Simulation summary

G0W0@ωB97X-D3(BJ)//ωB97X-D3(BJ) run on gaseous Zr(NCO)4, name: tetrakis(isocyanato)zirconium (remark: not checked against measurements) finished: negative of the energy of occupied level 1 relative to vacuum, counted from the highest, degenerate levels grouped = 11.3 eV, negative of the energy of occupied level 2 relative to vacuum, counted from the highest, degenerate levels grouped = 11.8 eV, negative of the energy of occupied level 3 relative to vacuum, counted from the highest, degenerate levels grouped = 12.3 eV, negative of the energy of occupied level 4 relative to vacuum, counted from the highest, degenerate levels grouped = 16.2 eV, negative of the energy of occupied level 5 relative to vacuum, counted from the highest, degenerate levels grouped = 16.6 eV, negative of the energy of occupied level 6 relative to vacuum, counted from the highest, degenerate levels grouped = 16.9 eV
G0W0@ωB97X-D3(BJ)//ωB97X-D3(BJ) run on gaseous TaH2Cl3, name: trichlorodihydridotantalum (remark: not checked against measurements) finished: negative of the energy of occupied level 1 relative to vacuum, counted from the highest, degenerate levels grouped = 10.9 eV, negative of the energy of occupied level 2 relative to vacuum, counted from the highest, degenerate levels grouped = 12.1 eV, negative of the energy of occupied level 3 relative to vacuum, counted from the highest, degenerate levels grouped = 13.0 eV, negative of the energy of occupied level 4 relative to vacuum, counted from the highest, degenerate levels grouped = 13.0 eV, negative of the energy of occupied level 5 relative to vacuum, counted from the highest, degenerate levels grouped = 13.3 eV, negative of the energy of occupied level 6 relative to vacuum, counted from the highest, degenerate levels grouped = 13.7 eV
G0W0@ωB97X-D3(BJ)//ωB97X-D3(BJ) run on gaseous CF3OCF3, name: bis(trifluoromethyl) ether finished: negative of the energy of occupied level 1 relative to vacuum, counted from the highest, degenerate levels grouped = 14.5 eV, negative of the energy of occupied level 2 relative to vacuum, counted from the highest, degenerate levels grouped = 15.6 eV, negative of the energy of occupied level 3 relative to vacuum, counted from the highest, degenerate levels grouped = 16.2 eV, negative of the energy of occupied level 4 relative to vacuum, counted from the highest, degenerate levels grouped = 16.6 eV, negative of the energy of occupied level 5 relative to vacuum, counted from the highest, degenerate levels grouped = 17.2 eV, negative of the energy of occupied level 6 relative to vacuum, counted from the highest, degenerate levels grouped = 18.0 eV
G0W0@ωB97X-D3(BJ)//ωB97X-D3(BJ) run on gaseous TeEtCl, name: chloro(ethyl)tellurium finished: negative of the energy of occupied level 1 relative to vacuum, counted from the highest, degenerate levels grouped = 8.2 eV
G0W0@ωB97X-D3(BJ)//ωB97X-D3(BJ) run on gaseous AlMe(OAc), name: (acetato)(methyl)aluminium (remark: not checked against measurements) finished: negative of the energy of occupied level 1 relative to vacuum, counted from the highest, degenerate levels grouped = 7.4 eV, negative of the energy of occupied level 2 relative to vacuum, counted from the highest, degenerate levels grouped = 10.7 eV, negative of the energy of occupied level 3 relative to vacuum, counted from the highest, degenerate levels grouped = 11.1 eV, negative of the energy of occupied level 4 relative to vacuum, counted from the highest, degenerate levels grouped = 12.1 eV, negative of the energy of occupied level 5 relative to vacuum, counted from the highest, degenerate levels grouped = 13.6 eV, negative of the energy of occupied level 6 relative to vacuum, counted from the highest, degenerate levels grouped = 13.8 eV
G0W0@ωB97X-D3(BJ)//ωB97X-D3(BJ) run on gaseous OsF4, name: osmium tetrafluoride (remark: not checked against measurements; a ground state's spin is unsure) finished: negative of the energy of occupied level 1 relative to vacuum, counted from the highest, degenerate levels grouped = 11.7 eV, negative of the energy of occupied level 2 relative to vacuum, counted from the highest, degenerate levels grouped = 12.6 eV, negative of the energy of occupied level 3 relative to vacuum, counted from the highest, degenerate levels grouped = 14.3 eV, negative of the energy of occupied level 4 relative to vacuum, counted from the highest, degenerate levels grouped = 14.3 eV, negative of the energy of occupied level 5 relative to vacuum, counted from the highest, degenerate levels grouped = 14.7 eV, negative of the energy of occupied level 6 relative to vacuum, counted from the highest, degenerate levels grouped = 15.0 eV
G0W0@ωB97X-D3(BJ)//ωB97X-D3(BJ) run on gaseous CH3CHF2, name: 1,1-difluoroethane finished: negative of the energy of occupied level 1 relative to vacuum, counted from the highest, degenerate levels grouped = 12.9 eV, negative of the energy of occupied level 2 relative to vacuum, counted from the highest, degenerate levels grouped = 14.5 eV, negative of the energy of occupied level 3 relative to vacuum, counted from the highest, degenerate levels grouped = 14.5 eV, negative of the energy of occupied level 4 relative to vacuum, counted from the highest, degenerate levels grouped = 15.1 eV, negative of the energy of occupied level 5 relative to vacuum, counted from the highest, degenerate levels grouped = 15.3 eV, negative of the energy of occupied level 6 relative to vacuum, counted from the highest, degenerate levels grouped = 15.8 eV
G0W0@ωB97X-D3(BJ)//ωB97X-D3(BJ) run on gaseous SnBr, name: tin monobromide (remark: not checked against measurements) finished: negative of the energy of occupied level 1 relative to vacuum, counted from the highest, degenerate levels grouped = 7.1 eV, negative of the energy of occupied level 2 relative to vacuum, counted from the highest, degenerate levels grouped = 10.4 eV, negative of the energy of occupied level 3 relative to vacuum, counted from the highest, degenerate levels grouped = 10.7 eV, negative of the energy of occupied level 4 relative to vacuum, counted from the highest, degenerate levels grouped = 10.8 eV, negative of the energy of occupied level 5 relative to vacuum, counted from the highest, degenerate levels grouped = 14.4 eV, negative of the energy of occupied level 6 relative to vacuum, counted from the highest, degenerate levels grouped = 15.1 eV
G0W0@ωB97X-D3(BJ)//ωB97X-D3(BJ) run on gaseous NF2Cl, name: chlorodifluoroamine finished: negative of the energy of occupied level 1 relative to vacuum, counted from the highest, degenerate levels grouped = 12.2 eV, negative of the energy of occupied level 2 relative to vacuum, counted from the highest, degenerate levels grouped = 13.2 eV, negative of the energy of occupied level 3 relative to vacuum, counted from the highest, degenerate levels grouped = 13.6 eV, negative of the energy of occupied level 4 relative to vacuum, counted from the highest, degenerate levels grouped = 15.9 eV, negative of the energy of occupied level 5 relative to vacuum, counted from the highest, degenerate levels grouped = 16.3 eV, negative of the energy of occupied level 6 relative to vacuum, counted from the highest, degenerate levels grouped = 16.7 eV
G0W0@ωB97X-D3(BJ)//ωB97X-D3(BJ) run on gaseous In(iPr)3, name: triisopropylindium finished: negative of the energy of occupied level 1 relative to vacuum, counted from the highest, degenerate levels grouped = 8.1 eV